First-principles data

## amorphous InGaZnO4 with 6.9 OH/nm², band of the antisymmetric C-H stretch of CH3 bonded to N (the lower in wavenumber of 2 such; 2 modes per cell) at the reacting site before the step O-H* + O-SiMe2(NMe2)* → (O)2SiMe2* + HNMe2 (earlier: SiMe2(NMe2)2 binds at O-H and loses NMe2 as HNMe2), lateral cell size 1.2 nm²
r2SCAN+rVV10 results
remark: such values missed their lab check in r2SCAN+rVV10; one small patch, and a learned potential made the glass
harmonic vibrational frequency of the band's lowest mode: 3023 cm-1
highest harmonic frequency in the band: 3031 cm-1

## hydrogen-terminated germanium (100)-(2×1) with one hydrogen atom at each end of every dimer, band of the N-C stretch of CH3 bonded to N (mixed with the N-C stretch of CH2 bonded to C and N; C-C stretch of CH3 bonded to C; the higher in wavenumber of 2 such; 2 modes per cell) at the reacting site after the step Ge-H* + Hf(NEtMe)4 → Ge-Hf(NEtMe)3* + HNEtMe, lateral cell size 1.3 nm²
r2SCAN+rVV10 results
remark: the product may have lower forms
harmonic vibrational frequency of the band's lowest mode: 1143 cm-1
highest harmonic frequency in the band: 1150 cm-1

## hydroxylated α-Al2O3(0001) (15.3 bridging OH/nm²), band of the antisymmetric deformation of CH3 bonded to Si (6 modes per cell) at the reacting site before the step O-SiMe3* + TiCl4 → O-TiCl3* + SiMe3Cl (earlier: SiMe3(NMe2) binds at O-H and loses NMe2 as HNMe2), lateral cell size 1.4 nm²
r2SCAN+rVV10 results
remark: such values missed their lab check in r2SCAN+rVV10
harmonic vibrational frequency of the band's lowest mode: 1448 cm-1
highest harmonic frequency in the band: 1489 cm-1

## (101) surface of α-cristobalite SiO2 with 4.9 Q³ silanols/nm², band of the bend of OH bonded to Si (mixed with the Si-O stretch of OH bonded to Si; 2 modes per cell) at the reacting site after the step O-H* + SiH3(NiPr2) → O-SiH3* + HNiPr2, lateral cell size 1.6 nm²
r2SCAN+rVV10 results
remark: such values missed their lab check in r2SCAN+rVV10; the product may have lower forms
harmonic vibrational frequency of the band's lowest mode: 863 cm-1
highest harmonic frequency in the band: 887 cm-1
harmonic vibrational frequency for an electric field normal to the surface: 882 cm-1
ω_harm (E ∥ surface): 867 cm-1

## bare Ru(0001), band of the umbrella of CH3 bonded to Ru and Si (2 modes per cell) at the reacting site before the step SiMe3* → SiMe2* + Me* (earlier: SiMe3(NMe2) dissociates at its bond to NMe2), 1.0 nm² cell
r2SCAN+rVV10 results
remark: such values missed their lab check in r2SCAN+rVV10
harmonic vibrational frequency of the band's lowest mode: 1287 cm-1
highest harmonic frequency in the band: 1302 cm-1